With DFT (PBE), we obtain for substitutional copper on the nickel site (CuNi) (site 1 of 2) in Al₄Ni₃Pt in No. 123 (site fraction 1/12) a density of states within about 0.4 eV of the Fermi energy of 0.384 states/eV per atom.
With AM05, we obtain for IrScAs in No. 189 a density of states within about 0.4 eV of the Fermi energy of 0.512 states/eV per atom.
Calculations on a neutral missing aluminum atom (VAl) (site 1 of 2) in Al₂InSc₃Sb₆ in No. 99 (48-atom host supercell) with DFT-LDA yield a density of states within about 0.4 eV of the Fermi energy of 0.456 states/eV per atom.
With r2SCAN+D3(BJ), we obtain for substitutional lithium on the gold site (LiAu) (site 2 of 3) in Sn₂CuAu in No. 156 (16.7% Li substitution) a density of states within about 0.4 eV of the Fermi energy of 0.327 states/eV per atom.